- F-terminated Ge(100)-(2×1) (one F per dimer atom), etch step (*Ge)2(*GeF)GeF + HF(g) → (*Ge)(*GeF)GeF2 + *GeH (HF breaking the Ge-Ge back bond), supercell cross-section 1.28 nm²: r²SCAN+rVV10 change in outward dipole moment per cell from the initial surface to the transition state 0.07 e Å, Hirshfeld charge of the reacting F in the TS -0.09 e, Hirshfeld charge of the reacting H in the TS 0.07 e, out-of-plane dipole change per cell with the reaction products still adsorbed (relative to the surface before reaction, positive outwards) -0.05 e Å
- amorphous silicon oxycarbide with 9% C and without H, containing one interstitial Zn atom, defect charge 0, ensemble average over cells: DD-PBE0 on r²SCAN geometries (remark: not checked against measurements; the glass is a bond-switching model; a lower path may be missing) barrier for 10 Å migration out of its deepest site 1.82 eV